Task: estimate the r2SCAN+rVV10 result for the reaction Ru(acac)(CO)2* + H2 → RuH(CO)2* + Hacac on amorphous SiO2 with 4.1 OH per nm², carrying the product of O-H* + Ru(acac)2(CO)2 → O-Ru(acac)(CO)2* + Hacac (simulation cell cross-section 1.45 nm²) (remark: one patch of a glass that a learned potential made; the precursor's own reaction is doubtful; the slab has a lower form).
Answer: Bader charge of the reacting Ru atom at the transition state 1.23 e

Task: estimate the HSE06-D3(BJ)//r2SCAN+rVV10 result for the reaction [C4H9S]* + MoCl5 → Cl* + [C4H9S]MoCl4 at a full inhibitor layer of butanethiol (bound by BuSH + F* → C4H9S* + HF; 4.2 per nm²), less one molecule per cell, on F-terminated amorphous HfO₂ (6.7 F nm⁻²) (simulation cell cross-section 1.19 nm²) (remark: not checked against measurements; one patch of a glass that a learned potential made; the slab has a lower form).
Answer: reaction energy (from the separated reactants to the adsorbed products) -1.44 eV and reaction energy (from the separated reactants to the separated products) -0.03 eV

Task: estimate the transition-state theory on optB88-vdW//r2SCAN+rVV10 result for the reaction Hf(NMe2)4 → C8H23HfN4* + H* (by C-H scission; Hf(NMe2)4 = tetrakis(dimethylamido)hafnium) at a full inhibitor layer of phenol (bound by phenol → C6H5O* + ½ H2; 2.7 per nm²) on clean (110) surface of tungsten (A = 1.48 nm², P = 10 Pa) (remark: not checked against measurements; with estimated vibrations).
Answer: Arrhenius activation energy of the reaction from the adsorbed state (250 °C) 0.67 eV, log10 of the rate constant of the reaction from the adsorbed state in s⁻¹ (250 °C) 2.0 and log10 of the reaction probability per collision (250 °C) -6.7

Q: What does optB88-vdW//r2SCAN+rVV10 give for the reaction [C4H9S]* + HfCl4 → Cl* + [C4H9S]HfCl3* at a full inhibitor layer of butanethiol (bound by BuSH → C4H9S* + ½ H2; 5.7 per nm²), less one molecule per cell, on Ru(0001), with a quarter layer of O in hcp hollows (2×2) (1.76 nm² cell) (remark: not checked against measurements; the reference layer relaxed to a lower form)?
A: The reaction energy (from the separated reactants to the adsorbed products) is -0.10 eV and the reaction energy (from the separated reactants to the separated products) is 1.97 eV.